{"formula": "reaction Cu(iPr-amd)* → Cu* + iPr-amd* on Al-terminated θ-CuAl2(001) precovered with 16.4 H per nm²", "case": "1.83 nm² cell, iPr-amd: N,N'-diisopropylacetamidinate", "xc": "r2SCAN+rVV10//rev-vdW-DF2", "remark": "the same calculation in rev-vdW-DF2 missed its lab check on clean surfaces' barriers; the surface itself rearranges; the layer rearranges into a higher form than its reference, and a lower one may exist; may include a further rebuilding of the surface; the barrier may be far too high, as the top wasn't joined to the reactant; no saddle, as the path falls straight to the products", "energy of the proposed path's top above the adsorbed reactant [eV]": 0.97}
{"formula": "the reaction SiHCH3* → SiCH3* + H* on Ni/Si-terminated NiSi(010) (axes b < a < c)", "xc": "RPBE//rev-vdW-DF2", "remark": "no saddle was found on the path", "energy of the proposed path's top above the adsorbed reactant [eV]": 0.15}
{"formula": "the reaction SiF2I* → SiF2* + I* on Mo/Si-terminated tetragonal MoSi2(110)", "xc": "r2SCAN+rVV10//rev-vdW-DF2", "remark": "the same calculation in rev-vdW-DF2 missed its lab check; no saddle, and the path may rise further; the top lies below the separated reactants or products", "energy of the proposed path's top above the adsorbed reactant [eV]": 0.05}
{"formula": "elementary step O₃* → O₂* + O* on CH₂CHCH₂-covered Ir(211) with 1.8 preadsorbed CH₂CHCH₂ per nm²", "case": "1.09 nm² cell", "xc": "rev-vdW-DF2", "remark": "this method missed its lab check on clean surfaces' barriers; a stray imaginary mode, so a lower structure may lie near; an adsorbed state may be short-lived; it may split as it lands; no saddle, as the path falls straight to the products", "energy of the proposed path's top above the adsorbed reactant [eV]": 0.00}
{"formula": "the reaction Ni(iPr-amd)2* → Ni(iPr-amd)* + iPr-amd* on Al/Ni-terminated NiAl(110) precovered with 0.6 iPr-amd per nm²", "case": "1.64 nm² cell, iPr-amd: N,N'-diisopropylacetamidinate", "xc": "r2SCAN+rVV10//rev-vdW-DF2", "remark": "the same calculation in rev-vdW-DF2 missed its lab check on clean surfaces' barriers; the layer rearranges into a higher form than its reference, and a lower one may exist; the barrier may be far too high, as the path may not begin at the reactant's lowest pose; the barrier may be far too high, as the top wasn't joined to the reactant; no saddle, as the path falls straight to the products", "energy of the proposed path's top above the adsorbed reactant [eV]": 0.79}
{"formula": "reaction Al(CH3CH(CH2)CH3)2(CH3O)* → Al(CH3CH(CH2)CH3)(CH3O)* + CH3CH(CH2)CH3* on Al-terminated D023-ZrAl3(110)", "xc": "optB88-vdW//rev-vdW-DF2", "remark": "the same calculation in rev-vdW-DF2 missed its lab check; no saddle, as the path falls straight to the products; the top lies below the separated reactants or products", "energy of the proposed path's top above the adsorbed reactant [eV]": -0.05, "energy of the proposed path's top relative to the gas-phase reactant [eV]": -2.31}
{"formula": "reaction Ti(N(CH3)2)2(Cp)* → Ti(N(CH3)2)(Cp)* + N(CH3)2* on Si/Ti-terminated C54-TiSi2(131) (axes a < b < c)", "xc": "RPBE//rev-vdW-DF2", "remark": "no saddle was found on the path", "energy of the proposed path's top above the adsorbed reactant [eV]": 0.01}
{"formula": "reaction MoO2(acac)2* → MoO(acac)2* + O* on Mo(321) precovered with 7.8 O per nm²", "case": "1.67 nm² cell, acac: acetylacetonate", "xc": "optB88-vdW//rev-vdW-DF2", "remark": "the same calculation in rev-vdW-DF2 missed its lab check on clean surfaces' barriers; the barrier may be far too high, as the top wasn't joined to the reactant; no saddle, as the path falls straight to the products", "energy of the proposed path's top above the adsorbed reactant [eV]": 0.58, "energy of the proposed path's top relative to the gas-phase reactant [eV]": -3.27}
{"formula": "reaction Ni(Me-amd)2* → Ni(Me-amd)* + Me-amd* on Al-terminated Ni2Al3(10-11)", "case": "Me-amd: N,N'-dimethylacetamidinate", "xc": "RPBE//rev-vdW-DF2", "remark": "no saddle, as the path falls straight to the products", "energy of the proposed path's top above the adsorbed reactant [eV]": 0.07, "energy of the proposed path's top relative to the gas-phase reactant [eV]": -3.13}
{"formula": "bond scission of adsorbed AlHCl₂ that gives AlCl₂* and H* on cobalt (0001)", "xc": "RPBE//rev-vdW-DF2", "remark": "a bond is so stretched that an adsorbate may be little more than its pieces; no saddle, as the path falls straight to the products; the top lies below the separated reactants or products", "energy of the proposed path's top above the adsorbed reactant [eV]": -0.11}
{"formula": "bond scission in Co(CO)₃(NO)* to give Co(CO)₂(NO)* and CO* on Si-terminated CoSi₂(111) with a pre-existing Co adlayer of 5.4 atoms per nm²", "case": "1.12 nm² cell", "xc": "optB88-vdW//rev-vdW-DF2", "remark": "the same calculation in rev-vdW-DF2 missed its lab check on clean surfaces' barriers; an adsorbed state may be short-lived; it may split as it lands; no saddle was found on the path", "energy of the proposed path's top above the adsorbed reactant [eV]": 0.03}
{"formula": "RuCl₂(CO)₃* → RuCl(CO)₃* + Cl* over RuSi(110) in the CsCl structure type, Ru/Si-terminated, carrying 16.5 Ru/nm²", "case": "0.97 nm² cell", "xc": "RPBE//rev-vdW-DF2", "remark": "the program warned about an electronic state; an adsorbed state may be short-lived; it may split as it lands; no saddle, as the path falls straight to the products; further bonds break past the saddle", "energy of the proposed path's top above the adsorbed reactant [eV]": 0.07}